Computed values

With r²SCAN+D3(BJ), we obtain for AgAuGe2Se2S4 (Cm) a calculated band-gap energy of 0.00 eV.

With r2SCAN, we obtain for OsC4O4 (Ibam) a calculated band-gap energy of 2.57 eV.

With TASK, we obtain for NaCaInF6 (P3) a calculated band-gap energy of 6.96 eV.

Calculations on InAl2BAs4 (P3m1) (on the lattice of InAl2BP4) with HISS yield a calculated band-gap energy of 0.54 eV.

With PBEsol, we obtain for CsNa2LaCl6 (R3) a calculated band-gap energy of 4.54 eV.

Calculations on Al3AsSb2 (P3m1) (at 1 GPa) with TPSS yield a calculated band-gap energy of 0.65 eV.

Calculations on Zn4CuSi (P4/mmm) with r²SCAN+SOC yield a calculated band-gap energy of 0.00 eV.

Calculations on TiNb2Mo3 (Cmm2) (+2.4% biaxial strain in the (100) plane) with TPSS yield a calculated band-gap energy of 0.00 eV.

With r2SCAN, we obtain for MgRhCu2 (I-4m2) a calculated band-gap energy of 0.00 eV.

Calculations on GaAlN2 (P4/mmm) (+3% uniaxial strain along [100]) with SCAN0 yield a calculated band-gap energy of 3.42 eV.

Calculations on CuCNTe (R3m) with evGW0@r²SCAN yield a calculated band-gap energy of 2.65 eV.

Calculations on In3Ga2P4As (Imm2) (-1.5% biaxial strain in the (001) plane) with r²SCAN+rVV10 yield a calculated band-gap energy of 1.05 eV.